1. Hf3S2SeTe3 (R3), two-dimensional structure, layer count 4: HSE06+D3(BJ) (remark: doubtful: the run may have ended in a false, metastable or unconverged electronic or spin state) calculated direct gap E_g,dir 0.916 eV